First-principles data

Crystal	Space group	System	Theory	Remark	Result
TaCu5	P4/mmm	-	DFT (r2SCAN)	-	ΔE_f 0.07 eV/atom
Cu-Al compound Cu4Al	P2_13, cubic	Pb at the Al position (PbAl), 1/8 substitution	HSE03	-	DOS within ~0.4 eV of E_F 0.194 states/eV per atom
cobalt nickel phosphide Co3NiP4	Pm, monoclinic	neutral Ni vacancy (VNi), supercell size: 32 atoms, reference: pure elements	SOGGA	doubtful: it includes the strain energy of another functional's geometry	formation enthalpy 1.53 eV
Hf-Au compound Hf2Au3	I4/mmm, tetragonal	-	PET-OMat-S (machine-learned potential)	-	G_VRH 30.06 GPa; Young's modulus (Voigt–Reuss–Hill average) 84.33 GPa; c11 155.6 GPa; c12 145.8 GPa; c13 129.4 GPa; c33 178.3 GPa